First-principles data

Q: What does r2SCAN give for Sc3ZrO (P4/mmm) (partner: Mg(0001))?
A: The r²SCAN adhesion energy per unit area on magnesium (0001) is 2.06 J m-2 and the r2SCAN wetting ratio with Mg(0001) is 1.69.

Task: estimate the r2SCAN+rVV10 with HSE06 band edges result for a bilayer with MoSe2 on top of MoSSe.
Answer: barrier height for electrons going from MoSSe to MoSe2 -0.176 eV

Q: What does a dielectric-dependent hybrid + spin-orbit coupling give for the β-Ga1.75Al0.25O3/β-AlGa0.75In0.25O3 interface, (010) orientation, at the in-plane lattice constant of β-AlGa0.75In0.25O3 (remark: this method failed a lab check: barrier for holes)?
A: The barrier height for holes going from β-Ga1.75Al0.25O3 to β-AlGa0.75In0.25O3 is 0.123 eV.

Task: estimate the r2SCAN+rVV10 result for a film of BaNb2O6(001) on KLaO2(0001).
Answer: work of separation 1.51 J m-2 and shortest film–substrate distance 2.14 Å

Q: What does r2SCAN+rVV10 with HSE06 band edges give for the RuS2(100)/FeP2(101) interface?
A: The barrier height for holes going from RuS2 to FeP2 is -0.677 eV and the barrier height for electrons going from FeP2 to RuS2 is -0.542 eV.

Q: What does r2SCAN+rVV10 give for a film of Au(110) on cubic CuI(110) (remark: this method failed a lab check: work of separation)?
A: The work of separation is 0.985 J m-2.

Q: What does r2SCAN give for a Pt/GaSb(001) Schottky contact?
A: The γ_int is -1.38 J m-2.

Task: estimate the r2SCAN result for a LaSi/Si(001) Schottky contact.
Answer: γ_int 0.630 J m-2

Task: estimate the r2SCAN+rVV10 with HSE06 band edges result for R-3m Cs2O(10-14) on Pm-3m KMnF3(100).
Answer: barrier height for holes going from Cs2O to KMnF3 1.23 eV and barrier height for electrons going from KMnF3 to Cs2O -1.58 eV

Q: What does r2SCAN+rVV10 give for a film of TaO2(100) on CuAlTe2(110)?
A: The shortest film–substrate distance is 1.80 Å and the interface dipole is 0.308 eV.

Q: What does r2SCAN+rVV10 give for a film of TiTc(100) on CaTe(100) (remark: this method failed a lab check: work of separation)?
A: The work of separation is 1.97 J m-2.

Task: estimate the r2SCAN+rVV10 result for a film of MoB(001) on AgSbF6(100).
Answer: shortest film–substrate distance 2.24 Å and interface dipole -0.532 eV